Computed values

Within HSE06 hybrid DFT, the Cd_{Si} defect in β-Si3N4 (charge -1, spin 1/2, about Cs symmetry, nucleus: N with 3 Si at 1.72 to 1.74 Å, 2.73 Å from the atom with the most spin, mean of 2 alike) is found to have a smallest-magnitude principal value of the ¹⁴N hyperfine tensor of 0.02 MHz, a ¹⁴N HFC principal value A_ii (second largest in magnitude) of 0.03 MHz, a largest-magnitude principal component of the nitrogen-14 hyperfine interaction of 4.66 MHz and a core polarisation term of the ¹⁴N isotropic HFCC of -1.33 MHz. Within HSE06 hybrid DFT, the Mn_{Ga}-S_{N} associate in α-GaN (charge 0, spin 5/2, about Cs symmetry, nucleus: N with 3 Ga at 1.91 Å and 1 Mn at 2.03 Å, 2.03 Å from the atom with the most spin) is found to have a smallest-magnitude principal value of the ¹⁴N hyperfine tensor of 0.20 MHz, a ¹⁴N HFC principal value A_ii (second largest in magnitude) of 0.33 MHz, a largest-magnitude principal component of the nitrogen-14 hyperfine interaction of 0.94 MHz and a core polarisation term of the ¹⁴N isotropic HFCC of -0.34 MHz.